Calculated properties

When the Ni_C defect in 4H-SiC (4H, C(k) site, neutral charge state, defect concentration 1×10²⁰ cm⁻³, directionally averaged) is calculated with PBEsol (partly with r2SCAN force constants) + T-matrix and Boltzmann transport (remark: the same calculation in r2SCAN missed its lab check; from a small supercell, whose images affect the defect strongly), the lattice contribution to thermal conductivity at room temperature including boundary scattering with L_b = 20 nm is 21.2 W m⁻¹ K⁻¹, the lattice contribution to thermal conductivity at room temperature including boundary scattering with L_b = 100 nm is 38.6 W m⁻¹ K⁻¹ and the lattice contribution to thermal conductivity at room temperature including boundary scattering with L_b = 1000 nm is 56.9 W m⁻¹ K⁻¹.